DFT results

| Crystal | Space group | Theory | V/N [A^3/atom] |
|---|---|---|---|
| Rh₄Pt intermetallic | Immm | r²SCAN | 14.0 |
| ordered AuIn₁.₅Ga₀.₅ | P4̄m2 | r²SCAN | 22.6 |